First-principles data

gas-phase reaction AlMe2(hmds) → AlMe2 + hmds, hmds: bis(trimethylsilyl)amido by CCSD(T)//PBE0-D3(BJ) (remark: not checked against measurements) => bond strength as the dissociation enthalpy at T = 298 K 478.7 kJ mol⁻¹
gas-phase IrF₆···AlH(CH₃)₂ adduct formed prior to ligand exchange to IrHF₅ and Al(CH₃)₂F, multiplicity = 4 by PBE0-D3(BJ)//ωB97X-D3(BJ) (remark: not checked against measurements; strong spin-orbit coupling is left out) => 298 K enthalpy referenced to the isolated reactants -218.7 kJ mol⁻¹
HfZrO₄ [Pc, monoclinic], Si at the Hf position, polar orthorhombic phase, Hf and Zr in alternate (001) planes, charge -1, spin 1/2, about C1 symmetry, nucleus: O with 2 Zr at 2.06 to 2.14 Å and 1 Hf at 2.09 Å, 2.8 Å from the atom with the most spin by HSE06 => spin-up minus spin-down p occupation in the atom's PAW sphere 0.015 electrons
H-covered 4H-SiC(0001) surface with steps one bilayer high, reaction SiH3(g) + H* → SiH4(g) (abstraction by a radical) at a surface C atom at a step's edge, 2.62 nm² supercell by transition-state theory on ωB97M-V//r²SCAN+rVV10 (remark: r2SCAN+rVV10 missed its lab check on barriers; a barrierless path may exist) => common logarithm of the barrier-crossing frequency per free site, in s⁻¹, from the gas at 1 Torr and 1100 °C 2.1, common logarithm of the barrier-crossing frequency per free site, in s⁻¹, from the gas at 1 Torr and 1350 °C 2.5, common logarithm of the barrier-crossing frequency per free site, in s⁻¹, from the gas at 1 Torr and 1600 °C 2.8
S adsorbed on clean Mo(100), coverage 2.5 nm⁻², reaction 1/2 S2(g) → S(surface), 0.79 nm² supercell by r²SCAN+rVV10 (remark: this method missed its lab check; r2SCAN+rVV10's magnetism here may be an artefact) => integral reaction energy at this coverage, averaged from zero coverage -4.57 eV, mean energy change of the reaction on going from 1.3 nm⁻² to this coverage -4.72 eV
an O vacancy in amorphous InGaZnO4 (cooled at 270 K/ps), 168-atom sample no. 2, Fermi level at the conduction band minimum, against ½O2 by DD-PBE0 (remark: a learned potential made the glass; not checked against measurements) => ΔEf of the most stable configuration among the sites, q = 0 2.58 eV
Hf₀.₅Zr₀.₅O₂ (Pca2₁), (001) thin film, in-plane biaxial strain +1%, one Hf₁₆Zr₁₆O₆₄ quasirandom supercell, homogeneous ferroelectric switching along the polar/spacer layer-exchange path by HSE06 on r²SCAN+rVV10 geometries => theoretical E_gap (at the transition state) 6.01 eV
gas-phase dissociative electron attachment e⁻ + Si(NEt2)2 → Si(NEt2) + NEt2⁻ by ωB97M-V//ωB97X-D3(BJ) (remark: not checked against measurements) => thermochemical threshold Eth(0 K) 2.87 eV
the reaction cyclo[C(C(CH2)(CH3))CHCHC(CH3)CHCH]* + O* → cyclo[C(C(CH)(CH3))CHCHC(CH3)CHCH]* + OH* on Ru(10-11) by r²SCAN+rVV10//rev-vdW-DF2 (remark: the same calculation in rev-vdW-DF2 missed its lab check) => activation energy Ea (reference: reactants adsorbed separately) 1.42 eV
Pca2_1 ZrO₂(111) ferroelectric capacitor with W(111) electrodes under short-circuit boundary conditions, 6 cation planes thick, bcc W strained to fit the film, abrupt single-domain model, polarization counted from cubic fluorite, planes counted from the interface that the polarization points away from by r²SCAN+rVV10 (remark: not checked against measurements; the electrode is strained by up to 7.2%) => polar cation–anion offset (out of plane, cation plane no. 1) 0.20 angstrom, polar cation–anion offset (out of plane, cation plane no. 2) 0.18 angstrom, polar cation–anion offset (out of plane, cation plane no. 3) 0.18 angstrom, polar cation–anion offset (out of plane, cation plane no. 4) 0.18 angstrom, polar cation–anion offset (out of plane, cation plane no. 5) 0.19 angstrom, polar cation–anion offset (out of plane, cation plane no. 6) 0.25 angstrom
e + Ir(PF₃)₄ → PF₃ + Ir(PF₃)₃+ + 2e (dissociative ionization, gas phase) by B2GP-PLYP-D3(BJ)//ωB97X-D3(BJ) (remark: not checked against measurements) => thermochemical threshold Eth(0 K) 9.36 eV
low quartz (SiO₂), S at the O position, charge +1, spin 1/2, about C1 symmetry, nucleus: O with 2 Si at 1.59 to 1.64 Å, 2.9 Å from the atom with the most spin by r²SCAN on HSE06 geometries => electric quadrupole interaction constant eQV_zz/h of O-17 -5.03 MHz, site spin magnetisation (Voronoi-cell integration) 0.031 electrons
monoclinic ZrO2 [P21/c], B on O's site, on the 4e site with 3 Zr + 1 O neighbours at a mean 2.21 Å by r²SCAN with HSE06 band edges (remark: the host's gap may be too narrow) => (+1/+3) defect level above the top of the valence band 3.60 eV, (+1/+3) defect level below the bottom of the conduction band 1.60 eV, (−3/−1) defect level above the top of the valence band 4.57 eV, (−3/−1) defect level below the bottom of the conduction band 0.64 eV
otherwise clean Si₀.₂₅Ge₀.₇₅(001)-(2×1) coherently strained to Si (−3.0% strain), reaction Cl* + H* → HCl(g) (recombinative desorption) at neighbouring atoms of two dimers in one row (Si-Cl and Si-H), 2.36 nm² supercell by rev-vdW-DF2//r²SCAN+rVV10 (remark: r2SCAN+rVV10 missed its lab check on barriers; a state with two lone dangling bonds may have a lower, spin-polarized form; one random arrangement of the alloy; the saddle may be that of another motion) => activation energy 2.09 eV, reverse barrier height with respect to the products in their adsorbed state 0.07 eV, overall energy barrier including desorption (largest rise from any state to a later one) 2.36 eV
gas-phase reaction AlCl(OH)2 → Al(OH)2 + Cl by ωB97M(2)//PBE0-D3(BJ) (remark: not checked against measurements) => bond strength as the dissociation enthalpy at T = 298 K 493.2 kJ mol⁻¹
a 5-atom Cu cluster on bare α-Al2O3(0001), lowest heaped or upright form by r²SCAN+rVV10 => closest Cu···Cu contact within the cluster 2.31 angstrom, nearest-neighbour distance to surface O 1.94 angstrom, Bader net charge on the supported cluster (positive = electron-deficient) 0.12 e, total Hirshfeld spin moment of the cluster 0.7 Bohr magnetons, metal–support adhesion energy of the whole cluster, with the free cluster held in its adsorbed shape (positive if bound) 4.27 eV
c-Si, H in an interstitial position complexed with C in an interstitial position, total spin moment of 1 μB in the 0 charge state and 0 μB in the -1 charge state by HISS (remark: such values missed their lab check) => PL FWHM (0 K, hole capture, initial charge -1) 0.17 eV
Mo(CH3C(CH2)(CH3)N)((CH3)3CN)(N(CH3)2)2 adsorbed on Si-terminated tetragonal MoSi2(112) by rev-vdW-DF2 => shortest interfacial Mo–Si bond, adsorbate Mo to surface Si 3.07 angstrom, shortest Mo-Mo bond length at the adsorbate/surface interface 3.29 angstrom, shortest interfacial C–Si bond, adsorbate C to surface Si 1.94 angstrom, shortest interfacial N–Si bond, adsorbate N to surface Si 1.88 angstrom, longest intra-adsorbate C-C bond length 1.56 angstrom, maximum Mo–N bond distance in the adsorbate 2.27 angstrom
Mo₃Si [Pm3̄n, cubic], disorder due to antisite defects, chemical long-range order 0.50 on a scale from 0 for random to 1 for ordered by LDA on PBEsol geometries => electronic density of states at the Fermi energy, N(EF) 0.64 states/(eV atom), per-atom energy increase over the pristine crystal 0.240 eV/atom
e + Ru(CO)₃(THF) → Ru(CO)₃⁻ + THF (dissociative attachment, gas phase), thf: tetrahydrofuran by ωB97M-V//ωB97X-D3(BJ) (remark: not checked against measurements) => thermochemical threshold Eth(0 K) -0.36 eV
adsorbate-free Ir(111), surface Ir atom (bonded to 9 Ir, and to Mo of the adsorbate; 0.2 Å above the adsorbate-free surface's top heavy atom) beside the adsorbed product of the step MoF6 → MoF5* + F*, adsorbate coverage of 0.98 per nm² by r²SCAN on r²SCAN+rVV10 geometries (remark: the product may have lower forms) => ground-state q_Bader(Ir) -0.24 e, QTAIM charge of Ir in the presence of the core hole, including the hole's charge -0.38 e
silicon at the coincidence-lattice interface between the (001) faces of W and TiN, most favorable segregation site, 1 solute per 0.80 nm², supercell with 8:9 surface cells, rotation angle 45°, in-plane strains in TiN of -0.2% and -0.2% by r2SCAN (remark: an idealized interface, with no sites tried inside the TiN) => minimum Si-W distance from the solute 2.54 angstrom, minimum Si-Ti distance from the solute 2.62 angstrom, minimum Si-N distance from the solute 3.18 angstrom, net atomic charge of the Si solute (Bader) -0.65 e, Voronoi volume VV of solute Si 15.5 Å³
perovskite LaYbO3, stress-free, space group Pnma, pseudocubic axes a ≤ b ≤ c by PBEsol (remark: the same calculation in PBEsol on the r2SCAN+rVV10 structure missed its lab check) => ion-clamped dielectric constant in the a direction 4.72, bb component of the electronic dielectric tensor 4.72, optical permittivity ε∞ along c 4.50
Σ5 (430)/(100)[001] asymmetric tilt grain boundary in diamond-cubic C by r2SCAN (remark: from thin grains and few k-points, so it can be tenths of an eV off) => highest occupied state energy referenced to the bulk valence-band maximum -0.26 eV, lowest unoccupied level relative to the bulk conduction band minimum -0.46 eV
monoclinic HfO₂ [P2₁/c, monoclinic], Ni at the Hf position, total spin moment of 2 μB in the +2 charge state and 1 μB in the +1 charge state by r2SCAN (remark: the same atoms are lower as another defect; one charge would lose its carrier to a band; the host also self-traps holes; such energies were too low in their lab check) => vertical optical transition energy for hole ionization at q = +2 0.39 eV
gaseous c-C4H2F4, name: 3,3,4,4-tetrafluorocyclobutene by B2GP-PLYP-D3(BJ)//ωB97X-D3(BJ) (remark: not checked against measurements) => adiabatic IE with rearrangement upon ionization 10.44 eV, first VDE of the corresponding monoanion 0.80 eV
polar orthorhombic Hf₀.₅Zr₀.₅O₂ (space group Pca2_1) with 12.5% of the cations replaced by Al and 6.25% of the anions replaced by F, no applied stress, one SQS realization with cell contents Hf₁₄Zr₁₄Al₄O₆₀F₄ by HSE06 (remark: not checked against measurements; a more distorted form of the stress-free polar phase is lower; uncertain, as one strain is very soft) => K_VRH 154 GPa, G_VRH 74 GPa
elementary step cyclo[C(CCH₂)CCHCHCH]* → cyclo[C(CCH)CCHCHCH]* + H* on the Al/Ni-terminated NiAl(110) surface by r²SCAN+rVV10//rev-vdW-DF2 (remark: not checked against measurements) => energy change of the surface reaction, each species adsorbed on its own 0.16 eV
C_O in an MIM capacitor (orthorhombic Hf₀.₅Zr₀.₅O₂ insulator, TiN(111) electrodes), 1.4 angstrom from the electrode's outer atomic plane at interface no. 1, bonding partners 3 Ti and 1 Zr, 6.3×10¹³ per square centimetre by HSE06 (remark: one site in one model; the defect moves or rebonds away from this site; run without spin; not checked against measurements) => formation energy at the electrode Fermi level, referenced to graphite and molecular O₂ 3.50 eV
SiHMe3 adsorbed on bare C54-TiSi2(001), associative (non-dissociative) adsorption at 0.64 nm⁻² by r²SCAN+rVV10 (remark: not checked against measurements; the thin slab distorts; the surface is metastable, as it has a lower form; at best metastable, as a reacted form is lower in r2SCAN+rVV10) => energy of adsorption, negative when adsorption is favorable -0.89 eV
a-Si₃N₄ surface bearing 4.3 NH₂ groups and 4.3 NH groups per nm², reaction N-H* + MoO2Cl2 → N-MoO2Cl* + HCl at a full inhibitor layer of CF3C2H4SH (bound by CF3C2H4SH + NH2* → C3H4SF3* + NH3; 3.4 per nm²), less one molecule per cell,, surface cell area 1.16 nm² by rev-vdW-DF2//r²SCAN+rVV10 (remark: not checked against measurements; a lower path may exist; its edge-sharing tetrahedra may be unusually reactive; one patch of a glass that a learned potential made; the reference layer relaxed to a lower form; the slab has a lower form) => saddle-point energy relative to the isolated reactants 0.30 eV, reaction barrier from the adsorbed state 0.97 eV
the aqueous oxidation of the Ge-H bond of Ge(GeH3)3-H (a cluster model of germanium) by HO2⁻, 3 further explicit waters, etchant at 1 mol/L, one-step oxidation by PBE0-D3(BJ)/SMD//B3LYP-D4 (remark: this method missed its lab check; the change with temperature is unreliable; ωB97M-V's barriers for Ge and SiGe are far above those from measured etch rates) => log10 of the Eyring rate constant per bond (s⁻¹) at 80 °C and 1 M etchant -3.8